DFT results

- the gas-phase dissociative electron attachment e⁻ + VCp(OH) → VCp + OH⁻: ωB97M-V//ωB97X-D3(BJ) (remark: not checked against measurements) thermochemical onset at 0 K 3.77 eV
- zinc-blende AlAs [F-43m], Se on As's site, in its lowest form at each charge: hybrid DFT (HSE06) (remark: not checked against measurements) relaxation volume ΔV_rel of the +1 charge state, Fermi energy at the valence band edge 0.9 Å^3, Ω_rel for q = +1 with E_F at the conduction-band minimum -2.5 Å^3, formation energy shift per percent of tensile biaxial (001) strain, q = +1, at E_F = E_V -4 meV/%, formation energy strain slope, uniaxial tension ∥ [110], q = +1, E_F − E_VBM = 0 -2 meV/%
- gas-phase reaction between MoBr4 and SiCl3 yielding MoBr3 and SiBrCl3 by abstraction: PBE0-D3(BJ)//ωB97X-D3(BJ) (remark: the same calculation in ωB97M-V missed its lab check on transition metals' reaction enthalpies) H(products) − H(reactants) at 298 K -93.7 kJ/mol
- Ir(CH2CHCH2)2 + O → Ir(CH2CHCH2)(CH2CHCH) + OH reaction with all species adsorbed on Ir(100): optB88-vdW//rev-vdW-DF2 (remark: this method puts whole depositions too far uphill) reaction energy with each species adsorbed separately -0.39 eV
- PtAl2 intermetallic [Fm-3m], C1 fluorite lattice, fully relaxed shear along [11-2] on the (111) plane: DFT-PBEsol (remark: past the first instability in r2SCAN) true shear stress at a shear strain of 17.5% 7.47 GPa, true shear stress at a shear strain of 21% 8.24 GPa, true shear stress at a shear strain of 24.5% 9.01 GPa, true shear stress at a shear strain of 28% 9.84 GPa, true shear stress at a shear strain of 29.3% 10.1 GPa, true shear stress at a shear strain of 29.8% 10.1 GPa
- Si–Ge bond cleavage in SiH2(GeH3)-GeH3 (a cluster model of SiGe) by aqueous F⁻ in the presence of NH4⁺, 1 M pre-complexed etchant, +3 explicit H2O, associative route: PBE0-D3(BJ)/SMD//B3LYP-D4 (remark: this method missed its lab check; no saddle was found, so a constrained structure stands in for it) ΔG(TS3, Si–O formation) vs. separated reactants at 25 °C 86.8 kJ/mol
- anatase (TiO2), Fe dopant on a Ti site, overall spin moment 4 μB when the defect charge is +2, 3 μB when it is +1: DFT (r2SCAN) (remark: the same atoms are lower as another defect; the spin is unsure) configuration coordinate displacement ΔQ for the +2/+1 transition 1.82 amu^½ Å, maximum atomic displacement between charge states +2 and +1 0.18 angstrom
- CO on the bare ZrN(100) surface, molecular adsorption, coverage 0.73 nm⁻²: r2SCAN+rVV10 (remark: this method missed its lab check; the program warned about an electronic state) E_ad (negative values indicate attraction to the surface) -1.27 eV
- substitutional Sb on the Ru site in amorphous Ru50Ta50, arithmetic mean over sites: DFT (r2SCAN) (remark: not checked against measurements; a learned potential made the glass; only 2 sites gave a value) formation energy of the substitutional atom, bulk Sb and Ru references 0.61 eV
- Au [Fm-3m], Zn migration by the vacancy mechanism, path: the lowest for long-range travel, on Au's site, paired with a vacancy of Au: DFT-PBEsol (remark: a rival form or path lies close; this method missed its lab check) lowest eigenvalue of the saddle-point elastic dipole tensor relative to the orientation-averaged ground state (positive for lattice expansion) 0.5 eV, middle principal value of the elastic dipole difference between the transition state and the orientational average of the ground state, positive for expansion 1.1 eV, maximum eigenvalue of the elastic dipole difference P_saddle − ⟨P_gs⟩, with ⟨ ⟩ the average over orientations (positive = expansive) 5.4 eV
- reactant complex of the gas-phase abstraction Co(tmeda)Cl2 + Cl → Co(CH3N(CH3)CH2CHN(CH3)CH3)Cl2 + HCl, triplet; tmeda: tetramethylethylenediamine: PBE0-D3(BJ)//ωB97X-D3(BJ) (remark: not checked against measurements) ΔH_298 with respect to the isolated reactants -105.6 kJ/mol
- aqueous oxidation of the Si-Si bond of SiH2-SiH2 in the ring SiH2(SiH2)4 (a cluster model of amorphous silicon) by H2O2, multistep oxidation in 1 M etchant with 3 extra explicit solvent waters: ωB97M-V/C-PCM//B3LYP-D4 (remark: this method missed its lab check; in ωB97M-V/SMD it lies below a neighboring minimum, so is no barrier from that side) Gibbs free energy of the first transition state (Si-O bond formation and 2 H transfers) relative to the separated reactants at 25 °C 108.4 kJ/mol
- θ-CuAl2(101), Al/Cu-terminated, covered by an atomic P adlayer, simulation cell of 1.41 nm² in the surface plane: rev-vdW-DF2 (remark: not checked against measurements; the surface itself rearranges; may be far too high, as forms that rebuild the surface were set aside) E_f per adsorbate at 10.7 nm⁻² (average, referenced to PH3(g) and H2(g)) -0.64 eV, E_f per adsorbate at 12.8 nm⁻² (average, referenced to PH3(g) and H2(g)) -0.55 eV
- wurtzite AlN, pair made of a Ga dopant on an Al site and a Si dopant on an Al site, charge -1, atom: Si with 4 N at 1.68 to 1.80 Å, part of the defect: r2SCAN ΔSCF (remark: such values missed their lab check; the frozen core may make Si's shifts 10 to 20% too large) Si 2p core-level binding energy shift relative to substitutional Si on the Al site in charge state +1 -1.38 eV, initial-state term of ΔE_B(Si 2p) (reference: Si on the Al site, defect charge +1) -1.31 eV, final-state relaxation contribution to the Si 2p BE shift (reference: Si on the Al sublattice at charge +1) -0.07 eV
- ordered Hf0.5Zr0.5O2 [Pc], pair made of a Ti dopant on a Hf site and H at an interstitial site, polar orthorhombic phase, Hf and Zr in alternate (001) planes, charge 0, spin 1/2, about C1 symmetry, nucleus: Hf with 7 O at 2.02 to 2.26 Å, 3.99 Å from the atom with the most spin: hybrid DFT (HSE06) (remark: hardly checked against measurements for such a metal; the isotropic part lacks core polarization) isotropic component of the ¹⁷⁷Hf hyperfine tensor 1.28 MHz, ¹⁷⁷Hf anisotropic hyperfine parameter b (A∥ = a + 2b) 0.12 MHz
- the gas-phase protolysis SiH(N(CH3)2)(OH)2 + H2O → Si(N(CH3)2)(OH)3 + H2: ωB97X-D3(BJ) entropy of activation at 298 K with respect to the free reactants (singlet channel, 1 bar standard state) -169.4 J/(mol K), zero-point energy of the singlet transition state relative to the separated reactants 1.5 kJ/mol